amorphous SiO2 with 4.1 OH per nm², trimethylindium adsorbed, 1.45 nm² cell / transition-state theory on r²SCAN+rVV10 (remark: not checked against measurements; one patch of a glass that a learned potential made; the slab has a lower form) / Arrhenius E_des for intact molecular desorption at 250 °C 0.73 eV / log10(A_des / s⁻¹) for molecular desorption at 250 °C 17.9 / log10 k_des (k_des in s⁻¹) for desorption of the intact molecule at 150 °C 9.2 / log10 k_des (k_des in s⁻¹) for desorption of the intact molecule at 250 °C 10.9 / log10 k_des (k_des in s⁻¹) for desorption of the intact molecule at 350 °C 12.0 / log10 k_des (k_des in s⁻¹) for desorption of the intact molecule at 450 °C 12.8
amorphous Si3N4 with 4.3 NH2 and 4.3 NH per nm², (2,4-dimethylpentadienyl)(ethylcyclopentadienyl)ruthenium adsorbed on a full inhibitor layer of acetic acid (bound by AcOH + NH2* → C2H3O2* + NH3; 4.3 per nm²), less one molecule per cell,, 1.16 nm² cell / transition-state theory on ωB97M-V//r²SCAN+rVV10 (remark: not checked against measurements; one patch of a glass that a learned potential made; the slab has a lower form; with estimated vibrations) / Arrhenius E_des for intact molecular desorption at 250 °C 1.05 eV / log10 k_des (k_des in s⁻¹) for desorption of the intact molecule at 150 °C 6.4 / log10 k_des (k_des in s⁻¹) for desorption of the intact molecule at 250 °C 8.8 / log10 k_des (k_des in s⁻¹) for desorption of the intact molecule at 350 °C 10.4
clean W(110) surface, bis(ethylcyclopentadienyl)ruthenium adsorbed on a full inhibitor layer of 3-hexyne (bound by hexyne → C6H9* + ½ H2; 3.4 per nm²), surface cell area 1.48 nm² / transition-state theory on optB88-vdW//r²SCAN+rVV10 (remark: not checked against measurements; with estimated vibrations) / Arrhenius E_des for intact molecular desorption at 250 °C 0.85 eV / log10 k_des (k_des in s⁻¹) for desorption of the intact molecule at 150 °C 8.1 / log10 k_des (k_des in s⁻¹) for desorption of the intact molecule at 250 °C 10.1 / log10 k_des (k_des in s⁻¹) for desorption of the intact molecule at 350 °C 11.4
clean Ru(0001) surface, CF3C2H4SH adsorbed, surface cell area 1.01 nm² / transition-state theory on r²SCAN+rVV10 / Arrhenius E_des for intact molecular desorption at 250 °C 1.85 eV / log10(A_des / s⁻¹) for molecular desorption at 250 °C 18.5 / log10 k_des (k_des in s⁻¹) for desorption of the intact molecule at 150 °C -3.5 / log10 k_des (k_des in s⁻¹) for desorption of the intact molecule at 250 °C 0.7 / log10 k_des (k_des in s⁻¹) for desorption of the intact molecule at 350 °C 3.5 / log10 k_des (k_des in s⁻¹) for desorption of the intact molecule at 450 °C 5.6
amorphous Al2O3 with 7.2 OH per nm², MoOCl4 adsorbed on a full inhibitor layer of butylphosphonic acid (bound by BuPO3H2 + OH* → PC4H10O3* + H2O; 5.4 per nm²), less one molecule per cell,, 1.11 nm² cell / transition-state theory on rev-vdW-DF2//r²SCAN+rVV10 (remark: not checked against measurements; one patch of a glass that a learned potential made; the reference layer relaxed to a lower form; the slab has a lower form; with estimated vibrations) / Arrhenius E_des for intact molecular desorption at 400 °C 0.68 eV / log10 k_des (k_des in s⁻¹) for desorption of the intact molecule at 250 °C 10.0 / log10 k_des (k_des in s⁻¹) for desorption of the intact molecule at 400 °C 11.5 / log10 k_des (k_des in s⁻¹) for desorption of the intact molecule at 550 °C 12.4
a-HfO₂ (6.7 OH/nm²), methoxo(methyl)bis(methylcyclopentadienyl)hafnium adsorbed on a full inhibitor layer of acetic acid (bound by AcOH + OH* → C2H3O2* + H2O; 6.7 per nm²), less one molecule per cell,, surface cell area 1.19 nm² / transition-state theory on ωB97M-V//r²SCAN+rVV10 (remark: not checked against measurements; one patch of a glass that a learned potential made; with estimated vibrations) / Arrhenius E_des for intact molecular desorption at 250 °C 0.76 eV / log10 k_des (k_des in s⁻¹) for desorption of the intact molecule at 150 °C 9.6 / log10 k_des (k_des in s⁻¹) for desorption of the intact molecule at 250 °C 11.4 / log10 k_des (k_des in s⁻¹) for desorption of the intact molecule at 350 °C 12.6
clean Cu(111) surface, H2O adsorbed on a full inhibitor layer of HCOOH (bound by HCOOH → CHO2* + ½ H2; 6.7 per nm²), surface cell area 1.48 nm² / transition-state theory on rev-vdW-DF2//r²SCAN+rVV10 (remark: r2SCAN+rVV10 missed its lab check on layers' densities and losses; includes a rearrangement of the surface) / Arrhenius E_des for intact molecular desorption at 250 °C 0.46 eV / log10 k_des (k_des in s⁻¹) for desorption of the intact molecule at 150 °C 11.6 / log10 k_des (k_des in s⁻¹) for desorption of the intact molecule at 250 °C 12.6